Computed values

At the r2SCAN with HSE06 band edges level, PtGe on Ge(111) shows an n-SBH of 0.649 eV and a p-SBH of 0.00347 eV. In the lab, Pt on ZnS shows a Schottky barrier for electrons of 1.84 eV (300 K). According to r2SCAN with HSE06 band edges, Pt on ZnS(001) (remark: this method failed a lab check: a barrier's change between two contacts on one III–V crystal; this method failed a lab check: a barrier's change between two nitrides or other such compounds on Si or Ge) has an n-SBH of 1.69 eV and a p-SBH of 1.67 eV. According to r2SCAN+rVV10 with HSE06 band edges, Ni(111)/MgTiO₃(0001) has an n-SBH of 2.11 eV. According to r2SCAN+rVV10 with HSE06 band edges, 1L-α-In₂Se₃ (tetrahedral In down) contacted by Pt(100) (remark: the sheet didn't stay whole; this method failed a lab check: a barrier's change between two contacts, against spectra) has an n-SBH of 0.300 eV and a p-SBH of 1.24 eV.